First-principles data

Q: What does RPBE give for the H-decorated (10-13)[1-210] symmetric tilt grain boundary in hcp Ru (GB solute coverage = 1.5 atoms nm⁻²) (remark: the same calculation in r2SCAN missed its lab check)?
A: The most negative segregation energy among the sites, from the most stable site in bulk Ru (negative = attractive) is -0.22 eV.